an As vacancy near the interface of Al2O3 on Ga-terminated GaAs(001) (7.6 Å into the GaAs from interface 1, the upper cation-terminated (001) face of GaAs against Al2O3, at a site bonded to 4 Ga) was studied in r²SCAN (remark: one site in one model; one charge is only metastable; the same calculation in HSE06 missed its lab check), where its thermodynamic charge transition level ε(+3/+2) referenced to the GaAs valence band maximum equals -0.22 eV, its thermodynamic charge transition level ε(+3/+1) referenced to the GaAs valence band maximum equals -0.36 eV and its thermodynamic charge transition level ε(+2/+1) referenced to the GaAs valence band maximum equals -0.50 eV.

Within HISS, interstitial H near the interface of pseudomorphic Al0.25Ga0.75As on GaAs(001) (5.7 Å into the GaAs from interface 1, bonded to 1 As + 1 Ga at charge +1, bonded to 1 Ga at charge -1) (remark: one site in one model; its depth differs with its charge; the same calculation in HSE06 missed its lab check) is found to have a thermodynamic charge transition level ε(+1/-1) referenced to the GaAs valence band maximum of 1.03 eV.

Within r²SCAN, an As vacancy near the interface of HfO2 on GaAs(110) (3.1 Å into the GaAs from interface 1, the upper (110) face of GaAs against HfO2, at a site bonded to 4 Ga) (remark: one site in one model; a metastable level in HSE06; the defect moves or rebonds away from this site; the same calculation in HSE06 missed its lab check) is found to have a thermodynamic charge transition level ε(+1/0) referenced to the GaAs valence band maximum of 0.52 eV and a thermodynamic charge transition level ε(0/-1) referenced to the GaAs valence band maximum of 0.18 eV.